First-principles data

- CaPd2SiP (I4mm): r²SCAN E_form -0.91 eV atom⁻¹
- CsHS3 (P21): r²SCAN+rVV10 mean atomic volume 26.6 Å3/atom
- Ta2CuGa3 (P63/mmc): r²SCAN real part of the dielectric constant at a wavelength of 633 nm 9.7, imaginary part of the dielectric function at 633 nm 21
- NaLiMnSe2 (P3m1): r²SCAN largest magnetic moment from the spin density integrated over an atomic sphere 4.24 Bohr magnetons
- Sc2VAuN (P4/mmm): r²SCAN V spin moment magnitude (with SOC) 1.44 Bohr magnetons
- RbNaMgO2 (C2/c): r²SCAN non-SOC r2SCAN band gap 3.45 eV
- BaPt4In4 (P42/nmc): r²SCAN mean atomic volume 22.8 Å3/atom
- pyrite platinum diphosphide: r²SCAN shear modulus of elasticity 133 GPa, E-modulus 324 GPa, Poisson's ratio (μ) 0.22, mass per unit volume 9.10 g cm⁻³, modulus of hydrostatic compression 192 GPa, A^U 0.35 [expt.: density = 9.01 g/cm³]
- Y2PCl2 (P-3m1): r²SCAN+rVV10 wavelength of the dip in reflectivity 650 nm, reflectivity at the bottom of the spectral dip 10 %
- C22H30Cl4N8Pd (P-1): r²SCAN+rVV10 mean Bader charge on palladium atoms 0.65 e, mean Bader charge on carbon atoms 0.42 e, mean Bader charge on nitrogen atoms -1.34 e, mean Bader charge on hydrogen atoms 0.10 e, mean Bader charge on chlorine atoms -0.57 e
- MgZrPt (Pnma): r²SCAN volume-normalized absorption cross section of a small nanosphere in water (400–700 nm) 19 μm²/μm³, volume-normalized absorption cross section of a small nanosphere in water (700–1350 nm) 5.1 μm²/μm³
- AgRhS2 (P21/m): r²SCAN single-crystal elastic constant C11 139 GPa, single-crystal elastic constant C12 56.5 GPa, single-crystal elastic constant C13 71.7 GPa, single-crystal elastic constant C22 139 GPa, single-crystal elastic constant C23 70.6 GPa, single-crystal elastic constant C33 249 GPa